Simulation summary

At the rev-vdW-DF2 level, the reaction Rh(acac)(cod)* → Rh(cyclo[CH2CH2CHCHCH2CHCHCH])(acac)* + H* on Rh(111) precovered with 15.9 Zn per nm² (1.57 nm² cell, acac: acetylacetonate, cod: 1,5-cyclooctadiene) (remark: this method missed its lab check on clean surfaces' barriers; it binds differently on the clean surface) shows a ΔΔE_TS (covered − clean, each vs. gas phase) of 2.71 eV.
At the optB88-vdW//rev-vdW-DF2 level, the reaction Cu(dmap)2* → Cu(CH3N(CH3)CH2CH(CH2)O)(dmap)* + H* on Al-terminated θ-CuAl2(001) precovered with 21.9 Cu per nm² (1.83 nm² cell, dmap: 1-dimethylamino-2-propoxide) (remark: the same calculation in rev-vdW-DF2 missed its lab check on clean surfaces' barriers; the layer has a lower arrangement that the search missed; the surface itself rearranges; the layer is metastable; the clean surface was searched harder than the layer) shows a ΔΔE_TS (covered − clean, each vs. gas phase) of 0.64 eV.
At the r2SCAN+rVV10//rev-vdW-DF2 level, the bond-breaking step CH3CH2I* → CH2CH2I* + H* on fluorine-precovered ruthenium (0001), 11.8 F nm⁻² (slab cell with a surface area of 1.02 nm²) (remark: the same calculation in rev-vdW-DF2 missed its lab check on clean surfaces' barriers; the barrier may be far too high, as the path may not begin at the reactant's lowest pose; the clean surface's value is doubtful; the top lies below the separated reactants or products) shows a ΔΔE_TS (covered − clean, each vs. gas phase) of 1.69 eV.
According to RPBE//rev-vdW-DF2, the reaction Ni(CH2CHCH2)(Cp)* → Ni(CH2CHCH)(Cp)* + H* on Ni-terminated δ-Ni2Si(100) (axes b < a < c) precovered with 13.4 Si per nm² (1.05 nm² cell) (remark: the surface itself rearranges; it binds differently on the clean surface) has a ΔΔE_TS (covered − clean, each vs. gas phase) of 1.38 eV.
At the rev-vdW-DF2 level, the reaction IrCp(CO)2* → Ir(CO)2* + (Cp)* on Ir(111) precovered with 7.4 O per nm² (slab cell with a surface area of 1.61 nm²) (remark: this method missed its lab check on clean surfaces' barriers; the barrier may be far too high, as the path may not begin at the reactant's lowest pose; DFT didn't follow the whole path; it binds differently on the clean surface) shows a ΔΔE_TS (covered − clean, each vs. gas phase) of 1.98 eV.
According to RPBE//rev-vdW-DF2, Ni(CH2CHCH2)2* → Ni(CH2CHCH2)(CH2CHCH)* + H* on Ni-precovered, Si-terminated NiSi2(111) (15.6 Ni/nm²) (slab cell with a surface area of 1.15 nm²) (remark: the barrier may be too low, as DFT didn't follow the whole path; it binds differently on the clean surface) has a ΔΔE_TS (covered − clean, each vs. gas phase) of 0.01 eV.
According to optB88-vdW//rev-vdW-DF2, the transfer of one hydrogen atom from CH3CHCH2* to the surface, leaving CH2CHCH2*, on RhAl(110) (Al/Rh-terminated, 5.9 preadsorbed Al(CH3)/nm²) (slab cell with a surface area of 1.01 nm²) (remark: the same calculation in rev-vdW-DF2 missed its lab check on clean surfaces' barriers; the layer rearranges into a higher form than its reference, and a lower one may exist; it binds differently on the clean surface) has a ΔΔE_TS (covered − clean, each vs. gas phase) of 2.58 eV.
At the r2SCAN+rVV10//rev-vdW-DF2 level, the transfer of one fluorine atom from IrF6* to the surface, leaving IrF5*, on IrAl(110) (Al/Ir-terminated, 2.9 preadsorbed CH3CH(CH2)CH3/nm²) (slab cell with a surface area of 1.02 nm²) (remark: the same calculation in rev-vdW-DF2 missed its lab check on clean surfaces' barriers; the clean surface's value is doubtful) shows a ΔΔE_TS (covered − clean, each vs. gas phase) of -1.11 eV.